Computed values

[r2SCAN meta-GGA] Ta (Im-3m), in biaxial tension in (100), equal strains in the plane, free along its normal: energy relative to the unstrained crystal at 0.8% in-plane biaxial strain = 1.6 meV atom⁻¹, energy relative to the unstrained crystal at 2% in-plane biaxial strain = 10.0 meV atom⁻¹, energy relative to the unstrained crystal at 3% in-plane biaxial strain = 21.6 meV atom⁻¹, energy relative to the unstrained crystal at 3.5% in-plane biaxial strain = 28.6 meV atom⁻¹, energy relative to the unstrained crystal at 3.8% in-plane biaxial strain = 32.2 meV atom⁻¹, energy relative to the unstrained crystal at 4% in-plane biaxial strain = 35.7 meV atom⁻¹
[r2SCAN meta-GGA] AlN (aluminum nitride) (P63mc), ordered alloy formed by replacing 1 out of every 8 Al atoms with Mg, wurtzite structure, neutral Al7MgN8 cell of symmetry P3m1, in shear on (10-10) along [-12-10], other stresses relaxed: strain energy at 1.4% shear strain = 0.2 meV atom⁻¹, strain energy at 3.5% shear strain = 2.5 meV atom⁻¹, strain energy at 7% shear strain = 12.9 meV atom⁻¹, strain energy at 10.5% shear strain = 31.5 meV atom⁻¹, strain energy at 14% shear strain = 57.3 meV atom⁻¹, strain energy at 17.5% shear strain = 88.6 meV atom⁻¹
[r2SCAN meta-GGA] Si (Fd-3m), ordered alloy formed by replacing 1 out of every 16 Si atoms with As, neutral Si15As cell of symmetry F-43m, in shear on (111) along [11-2], other stresses relaxed: strain energy at 38.5% shear strain = 275.2 meV atom⁻¹, strain energy at 42% shear strain = 314.6 meV atom⁻¹, strain energy at 45.5% shear strain = 355.0 meV atom⁻¹, strain energy at 49% shear strain = 392.9 meV atom⁻¹
[r2SCAN meta-GGA] GaAs (gallium arsenide) (F-43m), ordered alloy formed by replacing 1 out of every 4 Ga atoms with Al, neutral Ga3AlAs4 cell of symmetry P-43m, in tension along [111], other stresses relaxed: elastic strain energy per atom under a tensile strain of 15% = 174.5 meV atom⁻¹, elastic strain energy per atom under a tensile strain of 16.2% = 197.7 meV atom⁻¹, elastic strain energy per atom under a tensile strain of 16.9% = 209.2 meV atom⁻¹, elastic strain energy per atom under a tensile strain of 17.5% = 220.3 meV atom⁻¹
[r2SCAN meta-GGA] Ge (Fd-3m), ordered alloy formed by replacing 1 out of every 8 Ge atoms with Si, neutral Ge7Si cell of symmetry P-43m, in shear on (111) along [11-2], other stresses relaxed: strain energy at 1.4% shear strain = 0.7 meV atom⁻¹, strain energy at 3.5% shear strain = 4.2 meV atom⁻¹, strain energy at 7% shear strain = 16.0 meV atom⁻¹, strain energy at 10.5% shear strain = 34.5 meV atom⁻¹, strain energy at 14% shear strain = 58.2 meV atom⁻¹, strain energy at 17.5% shear strain = 85.8 meV atom⁻¹
[r2SCAN meta-GGA] HfO2 (hafnium oxide) (P21/c), baddeleyite structure, axes a < b < c, β = 100°, in tension along [100], other stresses relaxed: elastic strain energy per atom under a tensile strain of 11.2% = 111.6 meV atom⁻¹, elastic strain energy per atom under a tensile strain of 11.6% = 117.4 meV atom⁻¹
[r2SCAN meta-GGA] GaN (gallium nitride) (P63mc), wurtzite structure, in biaxial tension in (11-20), equal strains in the plane, free along its normal (remark: past the first instability in r2SCAN): energy relative to the unstrained crystal at 14% in-plane biaxial strain = 453.8 meV atom⁻¹, energy relative to the unstrained crystal at 16% in-plane biaxial strain = 562.9 meV atom⁻¹, energy relative to the unstrained crystal at 18% in-plane biaxial strain = 673.1 meV atom⁻¹
[r2SCAN meta-GGA] CoSi2 (cobalt silicide) (Fm-3m), fluorite-type structure, in tension along [210], other stresses relaxed (remark: past the first instability in r2SCAN): elastic strain energy per atom under a tensile strain of 27.5% = 355.5 meV atom⁻¹, elastic strain energy per atom under a tensile strain of 30% = 409.7 meV atom⁻¹, elastic strain energy per atom under a tensile strain of 32.5% = 464.9 meV atom⁻¹, elastic strain energy per atom under a tensile strain of 35% = 520.5 meV atom⁻¹, elastic strain energy per atom under a tensile strain of 37.5% = 575.7 meV atom⁻¹, elastic strain energy per atom under a tensile strain of 40% = 629.7 meV atom⁻¹
[r2SCAN meta-GGA] Al (Fm-3m), in tension along [100], other stresses relaxed: elastic strain energy per atom under a tensile strain of 15% = 89.7 meV atom⁻¹, elastic strain energy per atom under a tensile strain of 17.5% = 116.9 meV atom⁻¹
[r2SCAN meta-GGA] SiO2 (P3121), α-quartz structure, in shear on (01-11) along [2-1-10], other stresses relaxed (remark: the indices depend on the axes' setting, which may be turned 180° about c from the usual one): strain energy at 21% shear strain = 68.3 meV atom⁻¹, strain energy at 24.5% shear strain = 99.4 meV atom⁻¹, strain energy at 28% shear strain = 136.3 meV atom⁻¹, strain energy at 29.8% shear strain = 156.0 meV atom⁻¹, strain energy at 31.5% shear strain = 175.8 meV atom⁻¹, strain energy at 35% shear strain = 212.3 meV atom⁻¹
[r2SCAN meta-GGA] SiC (P63mc), 4H polytype, in shear on (11-22) along [-1-123], other stresses relaxed: strain energy at 1.4% shear strain = 1.2 meV atom⁻¹, strain energy at 3.5% shear strain = 7.4 meV atom⁻¹, strain energy at 7% shear strain = 28.8 meV atom⁻¹, strain energy at 10.5% shear strain = 63.1 meV atom⁻¹, strain energy at 14% shear strain = 109.0 meV atom⁻¹, strain energy at 17.5% shear strain = 165.1 meV atom⁻¹